Computed values

PBE predicts that neutral H in an interstitial position (H_i) in tetragonal WCaO4 (24-atom cell) has a theoretical widest gap in the density of states around EF of 3.344 eV and a theoretical energy separation between the highest filled and lowest empty states of 0.460 eV. PBEsol gives substitutional Ag on the Zn site (Ag_Zn) in rhombohedral ZnMgSi2O6 (R3, rhombohedral) (1 in 4) a theoretical widest gap in the density of states around EF of 3.308 eV and a theoretical energy separation between the highest filled and lowest empty states of 0.000 eV.